First-principles data

## wurtzite InSb, Cr_In
the study of a defect (r2SCAN+rVV10, against HSE06's band edges) results
mid-gap defect formation energy in the most favourable chemical-potential limit: 1.38 eV

## LaCuOS in P4/nmm, No. 129
the study of doping limits (r2SCAN, against HSE06's band edges) results
upper limit of the Fermi level under n-type doping, measured down from the CBM: 1.999 eV
E_F − E_V at the p-type doping limit: -0.27 eV

## SrCu2Al3 in Cmcm, No. 63
r2SCAN+rVV10 results
compression modulus: 79 GPa

## TaPd5 in C2/m
r2SCAN meta-GGA results
net magnetization: 0.00 μ_B/atom

## (10-12) Au2Sb3 surface in P63/mmc, No. 194
r2SCAN+D4 results
E_vac − E_F: 4.60 eV

## SnGeTe3 in P-31m, No. 162, neutral V_Te
r2SCAN+rVV10 results
total magnetic moment change ΔM upon vacancy formation: 0.00 μB

## Ir in Pm-3m, No. 221, spin polarization neglected
r2SCAN meta-GGA results
theoretical density: 22.02 g/cc
E_coh: 7.07 eV per atom
N(E_F): 0.806 per eV per atom
expt.: Ir (Fm-3m): density 22.4 g/cm³ (from specific gravity), cohesive energy 6.93 eV per atom (sublimation energy)

## Li4Hf3S8 in R-3m, No. 166
r2SCAN+rVV10 results
theoretical density: 4.93 g/cc
energy above the convex hull of competing phases: 77 meV atom⁻¹
E_coh: 5.09 eV per atom

## MnFeAs in P-62m
r2SCAN meta-GGA results
compression modulus: 85 GPa

## (112) NbPtSi surface in Pnma, No. 62
r2SCAN meta-GGA results
E_vac − E_F: 4.72 eV

## (101) Zr3Mn2Ni4 surface in P-1, No. 2
r2SCAN meta-GGA results
surface energy: 2.09 J/m^2

## Ba3BiNbO8 in R3m, No. 160, spin polarization neglected
r2SCANh results
computed electronic band gap: 3.21 eV